Calculated properties

When trigonal Th2N2S (space group P-3m1) is calculated with HSE06, the computed bandgap is 2.42 eV.

When orthorhombic Lu3Cu4Si4 (space group Immm) is calculated with r2SCAN+rVV10, the ρ is 8.59 g/cm³, the energy above the convex hull of competing phases is -28 meV/atom, the cohesive energy (E_coh) is 5.18 eV per atom and the N(EF) is 0.19 per eV per atom.